Calculated properties

| formula | symmetry | system | method | remark | highest-frequency Γ mode without LO–TO splitting [cm⁻¹] |
|---|---|---|---|---|---|
| RuPSe | P21/c | under biaxial strain of +2.25% in the (001) plane | PET-OMat-S (machine-learned potential) | without LO-TO splitting | 352 |